crystal	symmetry	case	theory	remark	surface energy [J/m2]
RbMg(CO3)F	P-62m, no. 189	(0001) surface plane	r²SCAN	-	0.48
Rb3V5O14	P31m, no. 157	(10-11) surface plane	r²SCAN	may be polar	0.56
Na4CoO3	Cc, no. 9	(010) surface plane	r2SCAN+rVV10	perhaps lowered by a distortion	0.79
Bi5Ga2O12	C2/m, no. 12	(310) surface plane	r2SCAN+rVV10	-	0.76
TlBiP2S6	P21, no. 4	(100) surface plane	r2SCAN+rVV10	-	0.28
MgZn4O5	P3m1	(10-11) surface	r²SCAN	may be polar	1.40
Ca2PdIn3	Cm, no. 8	(20-1) surface plane	r²SCAN	-	0.63
Cu3AsSeS3	Cm, no. 8	(20-1) surface plane	r²SCAN	-	0.33
La3Rh7As4	C2/m	(100) surface	r²SCAN	-	1.15
Cu2ZnGeTe3S	Cm, no. 8	(221) surface plane	r²SCAN	-	0.39
Pr5Si4	P41212, no. 92	(221) surface plane	r²SCAN	-	1.06
Mn2CoAl2B2	Cmmm	(131) surface	r²SCAN	-	2.32
Ba3MgO	Pm-3m	(110) surface	r2SCAN+rVV10	-	0.57
Ga7Te10	R32, no. 155	(10-10) surface plane	r²SCAN	-	0.25
pyrite-type PtP2	Pa-3	(100) surface	r2SCAN+rVV10	-	1.87
K3MoCl6	P21/c	(11-1) surface	r2SCAN+U+rVV10	-	0.26
Mo2AlGe3	P3212, no. 153	(3-1-21) surface plane	r²SCAN	-	1.84
Y2Al3Si	Pmm2, no. 25	(111) surface plane	r²SCAN	-	1.13
TmCuPb	P63mc, no. 186	(10-11) surface plane	r²SCAN	-	1.30
La2IrO6	P212121, no. 19	(120) surface plane	r²SCAN	-	0.89
La2NiSn4	Amm2	(115) surface, no spin	r²SCAN	-	0.90
Mn2CoGa	Imm2, no. 44	(011) surface plane	r²SCAN	-	1.97
alpha-CuV2O6	P-1	(100) surface	r2SCAN+rVV10	-	0.83
orthorhombic strontium stannate	Pnma, no. 62	(001) surface plane	r²SCAN	-	1.41